HSE06+D3(BJ) predicts that an ultrathin sheet of Hf5S7Se3 in Cm (2 monolayers) has an IP of 6.54 eV.